According to TASK on r²SCAN geometries, Si:Zn (Fd-3m, 3.12 at.% substitutional, N_Zn = 1.5×10²¹ cm⁻³) (non-SOC calculation, ordered array of neutral impurities, host at its undoped r2SCAN lattice constants) (remark: not checked against measurements; the band is ill-defined at some k-points) has an unfolded-band spectral weight at k_F of 58 %, a fraction of the band's weight on zinc at the Fermi surface of 9.5 % and a Fermi-surface band character from the original atom on the dopant site, before substitution of 3.1 %.

At the HSE06 on r²SCAN geometries level, Ca-substituted GaAs (F-43m, Ga-site dopant fraction 6.25%, dopant concentration 1.4×10²¹ cm⁻³) (non-SOC calculation, ordered array of neutral impurities, host at its undoped r2SCAN lattice constants) (remark: not checked against measurements) shows an unfolded-band spectral weight at k_F of 64 %, a fraction of the band's weight on calcium at the Fermi surface of 4.7 % and a Fermi-surface band character from the original atom on the dopant site, before substitution of 1.8 %.

According to LAK on r²SCAN geometries, W-substituted cubic SrTiO3 (Pm-3m) ([W] = 6.2×10²⁰ cm⁻³, 3.7% of Ti sites) (non-SOC calculation, ordered array of neutral impurities, host at its undoped r2SCAN lattice constants) (remark: not checked against measurements) has an unfolded-band spectral weight at k_F of 70 %, a fraction of the band's weight on tungsten at the Fermi surface of 9.2 % and a Fermi-surface band character from the original atom on the dopant site, before substitution of 3.6 %.

At the r²SCAN level, hexagonal GaN (P63mc) with Hf substituting for 6.25% of the Ga atoms (2.7×10²¹ cm⁻³) (non-SOC calculation, ordered array of neutral impurities, host at its undoped r2SCAN lattice constants) (remark: not checked against measurements) shows an unfolded-band spectral weight at k_F of 58 %, a fraction of the band's weight on hafnium at the Fermi surface of 17 % and a Fermi-surface band character from the original atom on the dopant site, before substitution of 2.2 %.